{"compound": "β-ZrF4(100)", "system": "ligand transfer F* + AlCl(CH3)2 → Cl* + AlF(CH3)2, which hands Cl to a top Zr atom (originally bonded to 6 F), 1.54 nm² cell", "method": "ωB97M-V//r2SCAN+rVV10", "remark": "r2SCAN+rVV10 missed its lab check on barriers; a higher saddle may lie on the way; a lower path may exist; a more strongly bound state lies off this path", "overall barrier (largest rise from any state to a later one, desorption included) [eV]": 1.80}
{"compound": "amorphous oxide of In and Ga in the atomic ratio 1:5", "system": "O atom (bonded to 3 Ga; 2.81 Å from the defect) at interstitial H (charge -1; as H on metal; nearest metals Ga at 1.5 Å, In at 2.2 Å, Ga at 2.7 Å, Ga at 3.1 Å and Ga at 3.2 Å)", "method": "r²SCAN", "remark": "such values missed their lab check; a learned potential made the glass; usually not the lowest form at this charge", "quadrupole coupling C_Q of ¹⁷O [MHz]": 3.78, "field-gradient asymmetry η": 0.72}
{"compound": "bare rutile TiO2(110)", "system": "ordered monolayer of the carboxylic acid C13H23F3O2 (R-COOH → RCOO* + H*, R = 12,12,12-trifluorododecyl, H* on a surface anion), 3.92 molecules per nm², 3 per cell", "method": "rev-vdW-DF2", "remark": "this kind of calculation missed its lab check; sensitive to the slab's thickness; not every molecule is bonded to the surface; protons moved, so the layer isn't quite the equation's product", "monolayer thickness (from the uncoated surface's top atom to the molecules', not counting H) [Å]": 14.6}
{"compound": "hydroxylated hexagonal La2O3(0001), with 10.0 OH per nm²", "system": "surface O atom (bonded to 3 La, and to Al of the adsorbate; 0.7 Å below the adsorbate-free surface's top heavy atom) beside the adsorbed product of the step O-H* + AlMe2Cl → O-AlMeCl* + CH4, coverage 0.83 per nm²", "method": "HSE06 ΔSCF on r2SCAN+rVV10 geometries", "remark": "its lab check passed, but had no case like this; one of several forms of this termination; the surface is metastable, as it has a lower form; the substrate's O line converged slowly; the product may have lower forms; a little less sure, as it converged slowly", "core-level O 1s binding-energy shift (relative to the substrate's own line) [eV]": 0.86}
{"compound": "Al(C2H5)Cp adsorbed on Al/Cu-terminated η2-CuAl(001) (axes b < c < a)", "method": "optB88-vdW//rev-vdW-DF2", "remark": "the same calculation in rev-vdW-DF2 missed its lab check", "formation energy (against Al(s), CH4(g) and H2(g)) [eV]": 5.86}
{"compound": "wurtzite GaN", "system": "defect pair of a B dopant on a Ga site and interstitial F, charge 0, spin 1/2, about Cs symmetry, nucleus: Ga with 4 N at 1.92 to 1.95 Å, 1.92 Å from the atom with the most spin", "method": "HSE06", "quadrupole coupling eQVzz/h of ⁶⁹Ga [MHz]": 26.4, "field-gradient asymmetry η": 0.00, "net spin on the atom (in its Voronoi cell) [electrons]": 0.005, "net s spin on the atom (in its PAW sphere) [electrons]": -0.002, "net p spin on the atom (in its PAW sphere) [electrons]": -0.004, "net d spin on the atom (in its PAW sphere) [electrons]": 0.008}
{"compound": "Mo(PhEt)2 adsorbed on Mo(110) precovered with 0.6 PhEt per nm²", "system": "1.75 nm² cell, PhEt: ethylbenzene", "method": "rev-vdW-DF2", "remark": "this method missed its lab check on clean surfaces", "change in adsorption energy from the clean surface (positive if weaker) [eV]": 0.11}
{"compound": "unpassivated clean GaP(110) surface", "system": "neutral Al atom on Ga's site, 1.25 nm² cell", "method": "r2SCAN+rVV10", "Bader charge of the Al atom (in the top atomic layer) [e]": 2.10, "Bader charge of the Al atom (in the second atomic layer) [e]": 2.19, "Bader charge of the Al atom (in the third atomic layer) [e]": 2.21, "Bader charge of the Al atom (in the fourth atomic layer) [e]": 2.21, "Bader charge of the Al atom (in the sixth atomic layer) [e]": 2.21}
{"compound": "bare (100)-oriented MgO surface", "system": "one impact of a neutral 25 eV Ar atom, incident along the normal, on a line that passes 1.09 Å from O at the top and 1.11 Å from Mg at the top, slab at 0 K", "method": "r2SCAN molecular dynamics", "remark": "the total energy wasn't well conserved; one trajectory, not a mean", "greatest recoil energy of any of the slab's Mg atoms [eV]": 6.32, "greatest recoil energy of any of the slab's O atoms [eV]": 4.27}
{"compound": "splitting of surface-bound SiHN(CH3)2 into surface-bound SiN(CH3)2 and one hydrogen adatom on the molybdenum/silicon-terminated (110) face of tetragonal MoSi2", "method": "optB88-vdW//rev-vdW-DF2", "remark": "not checked against measurements", "reaction energy (each species adsorbed separately) [eV]": 0.07}
{"compound": "cubic SiC", "space_group": "F-43m, cubic", "system": "in tension along [211], other stresses relaxed", "method": "r²SCAN", "strain energy (at 15% tensile strain) [meV/atom]": 283.3, "strain energy (at 17.5% tensile strain) [meV/atom]": 363.1, "strain energy (at 18.8% tensile strain) [meV/atom]": 402.6, "strain energy (at 20% tensile strain) [meV/atom]": 440.5}
{"compound": "(01-12) surface of InF3", "system": "reaction In(OiPr)* + 2 F* → In vacancy + InF2(OiPr)(g) at a top In atom (originally bonded to 6 F), 1.17 nm² cell", "method": "r2SCAN+rVV10", "remark": "not checked against measurements", "desorption energy of the etch product [eV]": 5.30}